Computed values

According to PET-OMat-S (machine-learned potential), InAl4P2As3 [Cm] has a formation enthalpy of -0.5 eV per atom.
According to DFT-LDA, MgYAl [P-62m] (remark: doubtful: it includes the strain energy of another functional's geometry) has a formation enthalpy of -0.3 eV per atom.
At the PET-MAD-S 1.6 (machine-learned potential) level, Mg2TiCuZn2CdSi2 [Amm2] shows a formation enthalpy of -0.2 eV per atom.
At the r²SCAN level, MgCdHg3Te5 [Imm2] shows a formation enthalpy of -0.4 eV per atom.
At the r²SCAN level, Zn2Hg2S3Se [Pm] shows a formation enthalpy of -0.6 eV per atom.
At the SevenNet-0 (machine-learned potential) level, BaPtNiAl5 [Imm2] shows a formation enthalpy of -0.6 eV per atom.
At the r2SCAN+SOC level, CaY2As2 [P4/mbm] (remark: doubtful: it includes the strain energy of another functional's geometry) shows a formation enthalpy of -1.4 eV per atom.
At the GGA-PBEsol level, NiPtS2 [I4122] shows a formation enthalpy of -0.4 eV per atom.
According to HSE, Pb3ZnSSe3 [Amm2] has a formation enthalpy of -0.6 eV per atom.
According to PET-MAD-S 1.6+D3(BJ) (machine-learned potential), Al2InGaTe2Se2 [Pm] has a formation enthalpy of -0.6 eV per atom.
At the PET-OMat-S (machine-learned potential) level, WTiSiC3 [P3m1] shows a formation enthalpy of 0.1 eV per atom.
According to PET-MAD-S 1.6+D3(BJ) (machine-learned potential), Hg8MgCdSe8Te2 [C2] has a formation enthalpy of -0.4 eV per atom.
According to TM, InGa3N2As2 [P3m1] (remark: doubtful: it includes the strain energy of another functional's geometry) has a formation enthalpy of 0.0 eV per atom.
At the r2SCAN+SOC level, In2Ga4As3Sb3 [P31m] (remark: doubtful: it includes the strain energy of another functional's geometry) shows a formation enthalpy of -0.3 eV per atom.
At the r²SCAN level, HfVS2Se2 [Pm] (remark: doubtful: it includes the strain energy of another functional's geometry) shows a formation enthalpy of -1.3 eV per atom.
According to r²SCAN, Zr3Zn3N [Fd-3m] has a formation enthalpy of -0.9 eV per atom.
According to GGA-PBEsol, Sc3CuCd3Si2 [P-62m] has a formation enthalpy of -0.5 eV per atom.
At the GGA-PBEsol level, Lu3NiGa2In2Ge [Amm2] shows a formation enthalpy of -0.6 eV per atom.
At the HSE level, MnRh6Al5 [Cmmm] (remark: doubtful: it includes the strain energy of another functional's geometry) shows a formation enthalpy of -1.3 eV per atom.
According to HSE, Sc2RuNi [Fm-3m] (remark: doubtful: it includes the strain energy of another functional's geometry) has a formation enthalpy of -0.7 eV per atom.
According to r²SCAN, NaAlAsO4F [C2/c] has a formation enthalpy of -2.5 eV per atom.
According to DFT-LDA, KSnFBr2 [P21/m] (remark: doubtful: it includes the strain energy of another functional's geometry) has a formation enthalpy of -1.9 eV per atom.
At the PET-OMat-S (machine-learned potential) level, Ba2SiTe4 [Ama2] shows a formation enthalpy of -1.1 eV per atom.
According to PET-OMAD-S (machine-learned potential), Ca7MgC16 [Fmmm] has a formation enthalpy of 0.2 eV per atom.